Calculated properties

1. amorphous In-Ga-O with In:Ga = 3:1, In atom (neighbours O at 2.09, 2.13, 2.17, 2.17 and 2.22 Å; nearest metal In at 3.23 Å; 2.77 Å from the defect) at an O vacancy (charge +2; the missing O was bonded to 3 In; nearest metals In at 2.3 Å, In at 2.4 Å, In at 2.5 Å, In at 2.8 Å and Ga at 3.7 Å): r2SCAN meta-GGA (remark: not checked against measurements; a learned potential made the glass; without the cell's charged background, about 0.2 eV higher per unit of positive charge; with the core hole its sign may differ) initial-state In 1s binding-energy shift (relative to its element's mean in the defect-free film) 0.50 eV, initial-state In 1s binding-energy shift (relative to the same atom without the defect) 0.53 eV
2. H interstitial in low-density amorphous InGaZnO4 (4.75 g/cm³), charge -1, as a hydroxyl whose O is bonded to Zn at 1.93 Å, In at 2.25 Å, with the next O 2.47 Å from H: r2SCAN meta-GGA (remark: a learned potential made the glass; this method's wavenumbers just missed their lab check) harmonic O-H stretch wavenumber 3701 cm-1, O-H bond length 0.968 Å, Bader charge of H 0.57 e
3. amorphous In-Zn-O with In:Zn = 1:5, O atom (bonded to 1 In and 4 Zn at 1.91 to 2.31 Å), defect-free, quenched sample 2: LAK on r²SCAN geometries (remark: such values missed their lab check; a learned potential made the glass) quadrupole coupling C_Q of ¹⁷O 2.44 MHz
4. gaseous Mo(OSi(OSiH3)3)Cl4F: ωB97X-D3(BJ) dipole moment 3.18 D
5. GaAs (F-43m), ordered alloy with P on 1 of 4 As sites, neutral Ga4As3P cell of symmetry P-43m, in tension along [111], other stresses relaxed: RPBE true tensile stress (at 14.1% tensile strain) 10.2 GPa, true tensile stress (at 15% tensile strain) 10.2 GPa, true tensile stress (at 16.2% tensile strain) 9.83 GPa, true tensile stress (at 17.5% tensile strain) 8.11 GPa
6. the reaction CCO* → CO* + C* on Rh(111): r²SCAN+rVV10//rev-vdW-DF2 (remark: the same calculation in rev-vdW-DF2 missed its lab check; the slab's lower magnetic state isn't used) activation barrier from the adsorbed reactant 0.41 eV
7. alpha-alumina, gallium at the aluminum position, net spin 0 μB at charge 0 and 1 μB at charge -1: r2SCAN meta-GGA (remark: one charge is never the lowest (negative U); this method missed its lab check) transition level above valence band (0/-1) 6.98 eV, transition level below conduction band (0/-1) 0.17 eV
8. bare (001) surface of the monoclinic polymorph of WO3, ordered monolayer of the alcohol C18H38O (R-OH → RO* + H*, R = octadecyl, H* on a surface anion), 1.84 molecules per nm², 1 per cell: optB88-vdW on rev-vdW-DF2 geometries (remark: this kind of calculation missed its lab check; such changes were mostly too negative; protons moved, so the layer isn't quite the equation's product) change in work function on coating (the step in the vacuum level, with no band bending) -1.19 eV
9. 4H-silicon carbide (P6_3mc, no. 186), iron at the silicon position, 4H polytype, charge -1, spin 5/2, on the hexagonal site of Si, about C3v symmetry, nucleus: Si with 4 C at 1.84 to 1.90 Å, 3.08 Å from the atom with the most spin, mean of 6 alike: DD-PBE0 on HSE06 geometries net spin on the atom (in its Voronoi cell) 0.024 electrons
10. Si0.5Ge0.5(100)-(2×1), with one H on each dimer atom, etch step (*Ge)2(*SiH)GeH + H(g) → (*Ge)(*SiH)GeH2 + *Ge• (H• breaking the Ge-Ge back bond), 1.22 nm² cell: r²SCAN+rVV10 (remark: this method missed its lab check on barriers; no saddle was found; one random arrangement of the alloy; semilocal DFT tends to lower or remove radicals' barriers) activation barrier (from the start of the path) 0.00 eV
11. rock-salt TiC (Fm-3m): r2SCAN meta-GGA (remark: not checked against measurements) share of the Fermi surface area (closed electron pockets) 59 %, share of the Fermi surface area (closed hole pockets) 40 %
12. gas-phase ion-pair formation e⁻ + Zn(OiPr)2 → Zn(OiPr)⁻ + OiPr⁺ (rearranged) + e⁻: ωB97M-V//ωB97X-D3(BJ) (remark: not checked against measurements) thermochemical threshold energy at 0 K 7.48 eV
13. tetragonal (P42/nmc) phase of ZrO2 doped with Mg on 3.12% of cation sites, with 1.56% of the O sites vacant for charge compensation, clamped to the polar phase's (001) plane at -3% biaxial strain, in its own lowest orientation, one quasi-random Zr31MgO63 cell: r²SCAN+rVV10 mean Bader charge of Mg 1.77 e, mean Bader charge of Zr 2.69 e, mean Bader charge of O -1.35 e
14. amorphous indium gallium zinc oxide with an atomic ratio of In:Ga:Zn = 2:1:1, O atom (bonded to 3 In and 1 Zn at 2.10 to 2.27 Å), defect-free, quenched sample 2: LAK on r²SCAN geometries (remark: such values missed their lab check; a learned potential made the glass) quadrupole coupling C_Q of ¹⁷O -1.79 MHz
15. amorphous indium gallium zinc oxide with an atomic ratio of In:Ga:Zn = 2:1:2, O atom (bonded to 2 In and 1 Ga; 3.06 Å from the defect) at an O vacancy holding two H (charge +2; as one H on metal and a hydroxyl; the missing O was bonded to 3 In and 1 Ga; nearest metals Ga at 1.8 Å, In at 2.3 Å, In at 2.5 Å, In at 2.5 Å and Ga at 3.6 Å): LAK on r²SCAN geometries (remark: such values missed their lab check; a learned potential made the glass) quadrupole coupling C_Q of ¹⁷O 5.71 MHz
16. β-Si3N4(0001) terminated with 6.0 Cl/nm² and 6.0 NH/nm², aniline adsorbed, 1.50 nm² cell: rev-vdW-DF2//r²SCAN+rVV10 (remark: not checked against measurements) molecular adsorption energy (negative if bound) -0.36 eV
17. amorphous In3GaZn2O8 with an amorphous Al2O3 overlayer, model's 4 O atoms bonded to three In in the amorphous In3GaZn2O8 in a stack: PBEsol on HSE06 geometries (remark: atoms' shifts narrowly missed their lab check; one small model of the interface) mean initial-state O 1s binding-energy shift (relative to the mean line inside the amorphous In3GaZn2O8) -0.22 eV, lowest initial-state O 1s binding-energy shift (relative to the mean line inside the amorphous In3GaZn2O8) -0.31 eV, highest initial-state O 1s binding-energy shift (relative to the mean line inside the amorphous In3GaZn2O8) -0.09 eV
18. short-circuited Mo(110)/Hf0.5Zr0.5O2(001)/Mo(110) capacitor with a polar Pca2_1 film, 8 cation planes thick, ordered alloy, bcc Mo strained to fit the film, abrupt single-domain model, polarization counted from cubic fluorite, with 1/6 O removed for each outermost cation at its top interface, polarized away from the top interface, at the interface that the polarization points toward: r²SCAN+rVV10 (remark: not checked against measurements; the film reconstructed here) areal density of contacts from the film's O to the electrode's Mo 11.4 per nm², shortest length of contacts from the film's O to the electrode's Mo 2.12 Å, mean length of contacts from the film's O to the electrode's Mo 2.18 Å, areal density of contacts from the film's Hf to the electrode's Mo 13.9 per nm², shortest length of contacts from the film's Hf to the electrode's Mo 2.78 Å, mean length of contacts from the film's Hf to the electrode's Mo 3.28 Å
19. the gas-phase dissociation SbO2Cl⁺ → SbOCl + O⁺: ωB97M-V//ωB97X-D3(BJ) (remark: not checked against measurements) dissociation energy at 0 K 4.94 eV
20. molybdenum disilicide (MoSi2) (I4/mmm, no. 139), suspended 0.46 nm diameter [100]-oriented nanowire, 4 atoms per repeat, as Mo2Si2: RPBE on rescaled r²SCAN geometries (remark: this method missed its lab check on elements' work functions) work function 4.07 eV
21. monoclinic hafnium oxide, zirconium at the hafnium position complexed with the oxygen vacancy, on the O site with 4 Hf neighbours at a mean 2.20 Å, net spin 1 μB at charge +1 and 0 μB at charge 0, in a metastable form at charge +1: HISS (remark: such values missed their lab check) relaxation energy (charge +1, from the geometry of charge 0) 1.04 eV, Huang Rhys factor (charge +1, from the geometry of charge 0) 30, effective phonon energy (charge +1, along the +1/0 configuration coordinate) 28 meV, relaxation energy (charge 0, from the geometry of charge +1) 1.03 eV, Huang Rhys factor (charge 0, from the geometry of charge +1) 29, effective phonon energy (charge 0, along the +1/0 configuration coordinate) 29 meV
22. dissociative electron attachment to gas-phase Rh(NH2) giving Rh⁻ + NH2: PBE0-D3(BJ)//ωB97X-D3(BJ) (remark: not checked against measurements; an atom's spin-orbit lowering may be too small) thermochemical threshold energy at 0 K 1.59 eV
23. wurtzite GaN (P63mc), Ga on N's site, net spin 2 μB at charge 0 and 1 μB at charge -1: HSE06 hybrid DFT (remark: such values missed their lab check) relaxation energy (charge 0, from the geometry of charge -1) 0.54 eV, Huang Rhys factor (charge 0, from the geometry of charge -1) 14, effective phonon energy (charge 0, along the 0/-1 configuration coordinate) 31 meV, relaxation energy (charge -1, from the geometry of charge 0) 0.53 eV, Huang Rhys factor (charge -1, from the geometry of charge 0) 14, effective phonon energy (charge -1, along the 0/-1 configuration coordinate) 32 meV
24. adlayer of MoCp on Mo(111), 1.2 nm² cell: rev-vdW-DF2 (remark: not checked against measurements; a forced packing, past saturation) mean formation energy per adsorbate (4.2 per nm², against Mo(s), CH4(g) and H2(g)) 4.38 eV, mean formation energy per adsorbate (5.8 per nm², against Mo(s), CH4(g) and H2(g)) 5.33 eV
25. monoclinic ZrO2 (P21/c), interstitial C, charge +3, spin 1/2, about C1 symmetry, nucleus: O with 4 Zr at 2.12 to 2.27 Å, 3.02 Å from the atom with the most spin: r²SCAN on HSE06 geometries (remark: this charge is never the stable one) quadrupole coupling eQVzz/h of ¹⁷O -0.77 MHz, net spin on the atom (in its Voronoi cell) 0.019 electrons
26. D011 Al3Ni, r2SCAN structure, axes c < a < b: HSE06 + Boltzmann transport with a constant relaxation time (remark: the same calculation in r2SCAN missed its lab check on Hall coefficients for a constant mean free path; a component's sign depends on the scattering that is assumed) ordinary weak-field Hall coefficient at 295 K (negative if electron-like) (field along a) 3.97 ×10⁻¹⁰ m³/C, ordinary weak-field Hall coefficient at 295 K (negative if electron-like) (field along b) -2.72 ×10⁻¹⁰ m³/C, ordinary weak-field Hall coefficient at 295 K (negative if electron-like) (field along c) 0.514 ×10⁻¹⁰ m³/C, ordinary weak-field Hall coefficient at 295 K (negative if electron-like) (averaged over directions) 0.585 ×10⁻¹⁰ m³/C
27. amorphous indium gallium zinc oxide with an atomic ratio of In:Ga:Zn = 1:3:6, Zn atom (bonded to 4 O; 3.32 Å from the defect) at interstitial H (charge -1; as a hydroxyl; nearest metals Zn at 2.4 Å, Zn at 2.4 Å, In at 2.6 Å, Zn at 2.7 Å and Zn at 2.7 Å): LAK on r²SCAN geometries (remark: such values missed their lab check; a learned potential made the glass; metals trap two of the electrons, and in HSE06 such forms are almost never as stable as charge +1) quadrupole coupling C_Q of ⁶⁷Zn -17.3 MHz
28. an isolated pair of neutral He atoms, lowest electronic state found, relative to the separate atoms: scalar-relativistic MP2 (remark: the same calculation in r2SCAN missed its lab check on noble gases' repulsion below 80 eV) interaction energy (0.25 Å apart) 88.25 eV, interaction energy (0.3 Å apart) 65.42 eV, interaction energy (0.35 Å apart) 51.21 eV, interaction energy (0.45 Å apart) 33.60 eV, interaction energy (0.5 Å apart) 27.67 eV, interaction energy (0.6 Å apart) 18.97 eV
29. cubic Laves phase MgCu2: RPBE (remark: not checked against measurements) electron-phonon coupling constant λ 0.226, transport electron-phonon coupling constant λ_tr 0.213, logarithmic average phonon energy ω_log 16.2 meV
30. dissociative (e,2e) reaction of gas-phase SiHBr3 leading to neutral SiHBr2 and the Br⁺ ion: ωB97M-V//ωB97X-D3(BJ) (remark: not checked against measurements) thermochemical threshold energy at 0 K 15.57 eV
31. dissociation of adsorbed CH3CH into adsorbed CH3C and H on the Co/Si-terminated CoSi2(110) surface: rev-vdW-DF2 (remark: this method missed its lab check; a much lower path may exist) activation barrier from the adsorbed reactant 1.30 eV
32. gas-phase reaction Al(C2H5)2Cl → AlH(C2H5)Cl + C2H4: r²SCAN-D4//PBE0-D3(BJ) (remark: the same calculation in ωB97M-V missed its lab check on main-group barriers; the saddle lies below the separated products) activation enthalpy at 298 K (one step) 120.8 kJ/mol